Li4GeSiP4 in Amm2 / DFT-PBEsol / density of states within about 0.2 eV of the Fermi level: 0.208 states/eV per atom
hexagonal tungsten phosphide (WP) in P6_3/mmc, hexagonal, optimized at 2.5 GPa, initially NiAs-type / LDA (VWN) / density of states within about 0.2 eV of the Fermi level: 0.372 states/eV per atom / mean Fermi velocity: 6.897 10⁵ m/s
monoclinic ScVMo2 in P2/m, monoclinic, +3% equibiaxial strain in (010), other strain components zero / DFT (LDA) / density of states within about 0.2 eV of the Fermi level: 1.066 states/eV per atom / mean Fermi velocity: 3.509 10⁵ m/s
tetragonal In2TeSe in P4/mmm, tetragonal / DFT-r2SCAN (remark: doubtful) / density of states within about 0.2 eV of the Fermi level: 0.476 states/eV per atom / mean Fermi velocity: 6.842 10⁵ m/s